Calculated properties

| Compound | Symmetry | Method | Remark | Highest optical phonon frequency at Γ [cm⁻¹] |
|---|---|---|---|---|
| Fe3Pd8 | C2/m | SevenNet-l3i5 (machine-learned potential) | without LO-TO splitting | 219 |
| RhFe₃Hf₄ | Pmmm, orthorhombic | SevenNet-l3i5 (machine-learned potential) | without LO-TO splitting | 188 |
| CoCu3 | Pm-3m | EAM (force field) | without LO-TO splitting | 289 |
| Zn₄RuLu | F4̄3m, cubic | PET-OMAD-S (machine-learned potential) | without LO-TO splitting | 323 |
| InB₄N₅ | Imm2, orthorhombic | PET-MAD-S 1.6 (machine-learned potential) | without LO-TO splitting | 1146 |
| BiNbCa₂O₆ | R3, rhombohedral | MACE-MPA-0 (machine-learned potential) | without LO-TO splitting | 683 |
| GaZnHf₄N₂ | P6̄m2, hexagonal | PET-OMAD-S (machine-learned potential) | without LO-TO splitting | 534 |
| Cr2FeN | P63/mmc | PET-OMat-S (machine-learned potential) | without LO-TO splitting | 627 |